DFT results

zinc-blende AlAs [F4̄3m, cubic], point defect Znᵢ; DFT-HSE06 (remark: a further charge may be stable; a lower state may be missing; this method missed its lab check); highest stable charge 2 e; lowest stable charge 0.00 e
alpha-GeSe [Pnma], O on Se's site; r²SCAN+rVV10 with HSE06 band edges (remark: a charge may not be stable; a further charge may be stable); highest stable charge 0.00 e; lowest stable charge -2 e
α-SnO [P4/nmm, tetragonal], point defect Mgᵢ; DFT-HSE06 (remark: a lower state may be missing; a further charge may be stable; a charge may not be stable; this method missed its lab check); highest stable charge 2 e
rock-salt MgO, point defect Pd_Mg; DD-RSH-CAM; highest stable charge 2 e; lowest stable charge -2 e